Experiment gives unstrained MgO (Fm-3m) a band gap of 7.6 eV. According to PBE+D3(BJ), MgO (space group Fm-3m) (+3% shear strain between [001] and [110]) has a computed band gap E$_g$ of 4.61 eV.
According to HSE06@PBE, InOF (space group R-3m) has a computed band gap E$_g$ of 3.14 eV.
At the DFT-PBEsol level, tetragonal silicon disulfide (space group I$\bar{4}$2d) shows a computed band gap E$_g$ of 2.90 eV.
At the DFT (LDA) level, Mo$_3$Al$_5$ (space group P4/mmm) shows a computed band gap E$_g$ of 0.00 eV.
As measured, GaP (zinc blende, F-43m) at ambient pressure has a band gap of 2.26 eV (indirect). According to revPBE, zinc-blende GaP (space group F-43m) (at 0.5 GPa) has a computed band gap E$_g$ of 1.51 eV.
As measured, CdS (F-43m) has a band gap of 2.4 eV (zincblende, 300 K, direct). At the PBE+D4 level, hawleyite (cadmium sulfide) shows a computed band gap E$_g$ of 1.10 eV.
At the DFT-HSE06 level, ordered Sc$_{0.5}$Al$_{0.5}$N (space group R$\bar{3}$m) (+1.6% biaxial strain parallel to (0001), zero out-of-plane strain) shows a computed band gap E$_g$ of 1.94 eV.
At the DFT-PBEsol level, YAlN$_2$ (space group P3m1) (under 3 GPa) shows a computed band gap E$_g$ of 1.81 eV.